Computed values

* native oxide of Co metal (wurtzite CoO(0001) model, 5.7 bridging OH groups per nm²), reaction MoO2Cl2 → MoO2Cl* + Cl* at a full inhibitor layer of aniline (bound by aniline + OH* → C6H6N* + H2O; 3.6 per nm²), less one molecule per cell,, 1.40 nm² cell, gas at 10 Pa: transition-state theory on r2SCAN+rVV10 (remark: not checked against measurements; from a constrained structure, not a true saddle; other bonds change too; the constraint may raise the top; with estimated vibrations) log10 of the net rate per site in s⁻¹, ignoring competing reactions (250 °C) 4.2, log10 of the net rate per site in s⁻¹, ignoring competing reactions (400 °C) 4.2, log10 of the net rate per site in s⁻¹, ignoring competing reactions (550 °C) 4.1
* amorphous Si3N4 with 4.3 NH2 and 4.3 NH per nm², reaction [C8H17O3P]H* + HfCp(NMe2)3 → [C8H17O3P]Hf(C5H5)(NMe2)2* + HNMe2 (HfCp(NMe2)3 = (cyclopentadienyl)tris(dimethylamido)hafnium) at a full inhibitor layer of octylphosphonic acid (bound by OctPO3H2 + NH2* → PC8H18O3* + NH3; 4.3 per nm²), less one molecule per cell,, 1.16 nm² cell: r2SCAN+rVV10 (remark: one patch of a glass that a learned potential made; the reference layer relaxed to a lower form; the slab has a lower form) Bader charge of the reacting H atom at the transition state 0.65 e, Bader charge of the reacting O atom at the transition state -1.44 e, Bader charge of the reacting Hf atom at the transition state 2.43 e, Bader charge of the reacting N atom at the transition state -1.25 e
* SiOCH, modeled as methylated amorphous SiO<sub>2</sub> with 2.8 Si-CH<sub>3</sub> and 1.4 OH per nm², reaction O-H* + Ir(MeCp)(chd) → O-Ir(chd)* + MeCpH (Ir(MeCp)(chd) = (1,3-cyclohexadiene)(methylcyclopentadienyl)iridium), 1.45 nm² cell, gas at 10 Pa: transition-state theory on rev-vdW-DF2//r2SCAN+rVV10 (remark: not checked against measurements; one patch of a glass that a learned potential made; the slab may have a lower form) Arrhenius activation energy of desorption of the gaseous product (250 °C) 1.15 eV, log10 of the rate constant of desorption of the gaseous product in s⁻¹ (250 °C) 7.3
* bare amorphous HfO2, reaction Ru(tmm)(CO)3 → Ru(tmm)(CO)2* + CO (Ru(tmm)(CO)3 = tricarbonyl(trimethylenemethane)ruthenium) at a full inhibitor layer of butanethiol (bound by BuSH → C4H9S* + H*; 0.8 per nm²), 1.19 nm² cell, gas at 10 Pa: transition-state theory on rev-vdW-DF2//r2SCAN+rVV10 (remark: not checked against measurements; from a constrained structure, not a true saddle; one patch of a glass that a learned potential made; with estimated vibrations) log10 of the net rate per site in s⁻¹, ignoring competing reactions (150 °C) -14.8, log10 of the net rate per site in s⁻¹, ignoring competing reactions (250 °C) -12.2, log10 of the net rate per site in s⁻¹, ignoring competing reactions (350 °C) -10.3
* bare (100) face of TiN, reaction [C5H7O2]* + Mo(MeCp)(CO)2(NO) → [C5H7O2]Mo(MeCp)(CO)(NO)* + CO (Mo(MeCp)(CO)2(NO) = dicarbonyl(methylcyclopentadienyl)(nitrosyl)molybdenum) at a full inhibitor layer of acetylacetone (enol) (bound by Hacac → C5H7O2* + ½ H2; 3.4 per nm²), less one molecule per cell,, 1.78 nm² cell, gas at 10 Pa: transition-state theory on r2SCAN+rVV10 (remark: not checked against measurements; an unconfirmed saddle; other bonds change too; with estimated vibrations) log10 of the net rate per site in s⁻¹, ignoring competing reactions (150 °C) -20.1
* a-TiO<sub>2</sub> with an OH site density of 4.1 sites/nm², reaction O-H* + Mo(C6H6)2 → O-Mo(C6H6)(C6H6·H)*, 1.46 nm² cell: rev-vdW-DF2//r2SCAN+rVV10 (remark: r2SCAN+rVV10 missed its lab check on barriers; a lower path may exist; an electron probably moves on adsorption; one patch of a glass that a learned potential made; the adsorbed molecule is an ion; the path was followed in a higher electronic state) activation barrier (from the adsorbed state) 1.58 eV
* clean (110) facet of W, reaction MoOF4 → MoF4* + O* at a full inhibitor layer of butanethiol (bound by BuSH → C4H9S* + ½ H2; 6.1 per nm²), 1.48 nm² cell, gas at 10 Pa: transition-state theory on optB88-vdW//r2SCAN+rVV10 (remark: not checked against measurements; from a constrained structure, not a true saddle; the adsorbed precursor is ionized, so this holds only at about one per cell; the inhibitors move aside, over an unknown barrier; the top may be a constrained point on the way into the layer; with estimated vibrations) log10 of the net rate per site in s⁻¹, ignoring competing reactions (250 °C) -8.1, log10 of the net rate per site in s⁻¹, ignoring competing reactions (400 °C) -6.3, log10 of the net rate per site in s⁻¹, ignoring competing reactions (550 °C) -5.2
* amorphous Al2O3 with 7.2 OH per nm², carrying the product of O-H* + RuCp2 → O-Ru(C5H5)* + CpH, reaction Ru(C5H5)* + H2 → RuH(C5H5)* + H* (with that H on an atom that held the fragment), 1.11 nm² cell: ωB97M-V//r2SCAN+rVV10 (remark: not checked against measurements; a bond of the adsorbed molecule is much longer than in the gas; one patch of a glass that a learned potential made; the slab has a lower form) activation barrier (from the adsorbed state) 1.11 eV
* clean (0001) facet of Ru, reaction Ru(tmm)(CO)3 → C7H5O3Ru* + H* (by C-H scission; Ru(tmm)(CO)3 = tricarbonyl(trimethylenemethane)ruthenium) at a full inhibitor layer of 1-octanethiol (bound by OctSH → C8H17S* + ½ H2; 5.7 per nm²), less one molecule per cell,, 1.57 nm² cell, gas at 10 Pa: transition-state theory on rev-vdW-DF2//r2SCAN+rVV10 (remark: not checked against measurements; a higher saddle may lie on the way; from a constrained structure, not a true saddle; the inhibitors move aside, over an unknown barrier; the reference layer relaxed to a lower form; the top may be a constrained point on the way into the layer; with estimated vibrations) log10 of the rate constant of the reaction from the adsorbed state in s⁻¹ (250 °C) -3.4
* bare Pt(111), reaction HfCp(NMe2)3 → C11H22HfN3* + H* (by C-H scission; HfCp(NMe2)3 = (cyclopentadienyl)tris(dimethylamido)hafnium), 1.07 nm² cell, gas at 10 Pa: transition-state theory on r2SCAN+rVV10 (remark: this method missed its lab check on sticking probabilities; its electronic state is in doubt; with estimated vibrations) log10 of the net rate per site in s⁻¹, ignoring competing reactions (150 °C) 4.1, log10 of the net rate per site in s⁻¹, ignoring competing reactions (250 °C) 4.1, log10 of the net rate per site in s⁻¹, ignoring competing reactions (350 °C) 4.0, log10 of the net rate per site in s⁻¹, ignoring competing reactions (450 °C) 4.0
* amorphous MoO<sub>3</sub> with 4.1 × 10¹⁴ OH/cm² (model of Mo native oxide), reaction [C4H9S]* + Ru(tmm)(CO)3 → [C4H9S]Ru(tmm)(CO)2* + CO (Ru(tmm)(CO)3 = tricarbonyl(trimethylenemethane)ruthenium) at a full inhibitor layer of butanethiol (bound by BuSH + OH* → C4H9S* + H2O; 4.1 per nm²), 1.46 nm² cell, gas at 10 Pa: transition-state theory on rev-vdW-DF2//r2SCAN+rVV10 (remark: not checked against measurements; from a constrained structure, not a true saddle; one patch of a glass that a learned potential made; with estimated vibrations) Arrhenius activation energy of the reaction from the adsorbed state (250 °C) 2.37 eV, log10 of the rate constant of the reaction from the adsorbed state in s⁻¹ (250 °C) -8.8, log10 of the reverse rate constant in s⁻¹ (250 °C) 5.6, log10 of the reaction probability per collision (250 °C) -21.2
* clean (110) facet of Mo, reaction [C6H13S]* + MoO2Cl2 → Cl* + [C6H13S]MoO2Cl* at a full inhibitor layer of hexanethiol (bound by HexSH → C6H13S* + ½ H2; 5.9 per nm²), less one molecule per cell,, 1.54 nm² cell, gas at 10 Pa: transition-state theory on r2SCAN+rVV10 (remark: not checked against measurements; from a constrained structure, not a true saddle; other bonds change too; the adsorbed precursor is ionized, so this holds only at about one per cell; the reference layer relaxed to a lower form; the top may be a constrained point on the way into the layer; with estimated vibrations) log10 of the net rate per site in s⁻¹, ignoring competing reactions (250 °C) -3.3, log10 of the net rate per site in s⁻¹, ignoring competing reactions (400 °C) -2.7, log10 of the net rate per site in s⁻¹, ignoring competing reactions (550 °C) -2.2
* clean (111) facet of Cu, reaction CCTBA → Co2(CO)5(C6H10)* + CO* (CCTBA = dicobalt hexacarbonyl tert-butylacetylene) at a full inhibitor layer of aniline (bound by aniline → C6H6N* + ½ H2; 5.4 per nm²), less one molecule per cell,, 1.48 nm² cell, gas at 10 Pa: transition-state theory on optB88-vdW//r2SCAN+rVV10 (remark: not checked against measurements; a higher saddle may lie on the way; a surface atom is drawn up, over an unknown barrier; an unconfirmed saddle; with estimated vibrations) Arrhenius activation energy of the reaction from the adsorbed state (250 °C) 2.91 eV, log10 of the rate constant of the reaction from the adsorbed state in s⁻¹ (250 °C) -13.4, log10 of the forward rate per site in s⁻¹, ignoring the reverse reaction (250 °C) -19.1
* 2×1-reconstructed Si(100) with both atoms of each dimer terminated by one Cl apiece, reaction Cl* + Si3H8 → SiH3* + SiH2(SiH3)Cl, 1.18 nm² cell, gas at 10 Pa: transition-state theory on r2SCAN+rVV10 (remark: this method missed its lab check on sticking probabilities; a higher saddle may lie on the way; a lower path may exist; other bonds change too; the saddle covers only part of the step) log10 of the prefactor of the reaction from the adsorbed state in s⁻¹ (250 °C) 10.3, log10 of the rate constant of the reaction from the adsorbed state in s⁻¹ (250 °C) -5.5
* bare Co(0001), reaction MoO2Cl2 → MoOCl2* + O* at a full inhibitor layer of butylphosphonic acid (bound by BuPO3H2 → PC4H10O3* + ½ H2; 5.4 per nm²), less one molecule per cell,, 1.47 nm² cell, gas at 10 Pa: transition-state theory on r2SCAN+rVV10 (remark: not checked against measurements; from a constrained structure, not a true saddle; the inhibitors move aside, over an unknown barrier; the product can fall back, so it assumes a further step that takes 1 s; the top may be a constrained point on the way into the layer; with estimated vibrations) log10 of the net rate per site in s⁻¹, ignoring competing reactions (250 °C) -1.4, log10 of the net rate per site in s⁻¹, ignoring competing reactions (400 °C) -3.7, log10 of the net rate per site in s⁻¹, ignoring competing reactions (550 °C) -5.5
* Si<sub>0.5</sub>Ge<sub>0.5</sub>(100) with OH on the Si end and H on the Ge end of each dimer, placed on alternate sides of the row, tricarbonyl(trimethylenemethane)ruthenium adsorbed on a full inhibitor layer of (dimethylamino)trimethylsilane (bound by SiMe3(NMe2) + H* → SiC3H9* + C2H7N; 3.3 per nm²), less one molecule per cell,, 1.22 nm² cell, gas at 10 Pa: transition-state theory on optB88-vdW//r2SCAN+rVV10 (remark: not checked against measurements; one random arrangement of the alloy; with estimated vibrations) log10 of the equilibrium fractional coverage by the intact molecule, ignoring reactions (250 °C) -7.3